Computed values

PET-OMat-S (machine-learned potential) gives Ta₃Ge₂Si₄ (C2, no. 5) a formation energy of -0.37 eV per atom. PBE predicts that InAlO₃ (R3, no. 146) (remark: doubtful: it includes the strain energy of another functional's geometry) has a formation energy of -2.18 eV per atom. PBEsol predicts that PtNiGeSi (Pm) has a formation energy of -0.52 eV per atom. PBE gives Al₂AgCu (P6̄m2, no. 187) a formation energy of -0.07 eV per atom. PBEsol gives HfTiN₂ (P4/mmm, no. 123) (remark: doubtful: it includes the strain energy of another functional's geometry) a formation energy of -1.91 eV per atom. PBE gives Sm₂Fe₁₇C₂ (C2/m, no. 12) a formation energy of -0.04 eV per atom. PET-OMat-S (machine-learned potential) gives Cd₃Se₂Te (P6₃mc, no. 186) a formation energy of -0.56 eV per atom. SCAN gives InGa₂PBi₂ (I4̄m2, no. 119) (remark: doubtful: it includes the strain energy of another functional's geometry) a formation energy of -0.04 eV per atom. PBEsol predicts that TiTa₂NbC₄ (P2/m, no. 10) has a formation energy of -0.76 eV per atom. PBEsol gives Ge5Si7 (Cm) a formation energy of 0.02 eV per atom. PBE+U predicts that MgCr₇O₁₂ (Im3̄, no. 204) has a formation energy of -2.15 eV per atom. r²SCAN predicts that Ni₄AgCuSn₂ (Pm, no. 6) (remark: doubtful: it includes the strain energy of another functional's geometry) has a formation energy of 0.02 eV per atom. PET-MAD-S 1.6+D3(BJ) (machine-learned potential) predicts that Na₄AgF₃Br₂ (Immm, no. 71) has a formation energy of -2.11 eV per atom. PBEsol gives YInTeSe (R3m, no. 160) a formation energy of -1.12 eV per atom. PBE gives Cd₃Be₃SSe₅ (P3m1, no. 156) a formation energy of -0.61 eV per atom. PBE predicts that Mn₆Rh₇Ga₁₆ (Fm3̄m, no. 225) has a formation energy of -0.28 eV per atom.